Crystal; Case; Method; Remark; Shortest K–Se bond length, q = +1 [Å]
rhombohedral indium monoselenide; K at an interstitial site (K_i); DD-RSH-CAM; this charge state isn't settled; 2.94